At the DFT-r2SCAN level, the (010) surface plane of InLa2Ge in Amm2 (4.6 Å thin film) (remark: doubtful) shows a DOS within ~0.2 eV of EF of 1.027 states/eV per atom. At the DFT-r2SCAN level, Cu4ZnCdO8 in F-43m shows a magnetic moment of 0.57 μ_B/atom. At the r²SCAN+rVV10 level, Ti4Fe in I4/m shows a formation energy from the elements of -0.06 eV per atom. According to DFT-PBEsol, a neutral strontium-site vacancy in ordered Ba0.75Sr0.25Mg2 in R3m (48-site supercell, all Δμ = 0 relative to the elemental phases) has a formation energy E_f of 1.64 eV. According to SevenNet-l3i5 (machine-learned potential), Ga4B4P5TeSb2 in P1 (middle pair) has an E_int of the pair (< 0 for attraction) of 0.418 eV. At the DFT-HSE06 level, the (11-20) surface plane of Zr2B in R3m (4.8 Å thin film) shows a computed band gap of 0.00 eV. At the DFT-r2SCAN level, sulfur replacing phosphorus (site 3 of 7) in AlGa6P7 in R3m (1 out of 21) shows a unit-cell edge length a of 3.862 angstrom, a lattice constant c of 66.03 angstrom, a mean distance between the dopant and its 4 nearest neighbours of 2.444 angstrom and a relative change in volume per atom of 0.201 %. At the r²SCAN+SOC level, a neutral tungsten-site vacancy (site 1 of 2) in MoW2NbSe8 in Cm (24-site supercell, all Δμ = 0 relative to the elemental phases) (remark: doubtful: it includes the strain energy of another functional's geometry) shows a formation energy E_f of 3.44 eV. According to DFT-PBEsol, NiV in P4/nmm has a DOS within ~0.4 eV of EF of 0.943 states/eV per atom. According to AM05, lutetium replacing strontium (site 1 of 2) in Sr6S5Se in C2/m (1 out of 24) (remark: doubtful: it includes the strain energy of another functional's geometry) has a substitution energy E_sub of 1.19 eV. At the DFT-r2SCAN level, germanium replacing aluminum in AlLiSi2O6 in C222 (1 out of 4) shows a substitution energy E_sub of 6.64 eV. According to DFT-PBEsol, a (11-20) surface slab of Ni3GeSi (thickness ≈ 8 Å, indices referred to the ordered cell) has a workfunction of 4.96 eV.